Simulation summary

half-Heusler YPdSb [F-43m, #216] was studied in r2SCAN+rVV10, harmonic, where its maximum phonon wavenumber at the r2SCAN level equals 192 1/cm, its r²SCAN minimum phonon frequency (negative if imaginary, otherwise set to 0) equals 0 1/cm, its r2SCAN wavenumber of the lowest Γ-point optical phonon (negative when imaginary) equals 146 1/cm, its centroid of the Sb-projected phonon DOS calculated with r2SCAN equals 129 1/cm and its r2SCAN+vdW rms vibrational amplitude of Sb per Cartesian direction at 298 K equals 0.072 Å.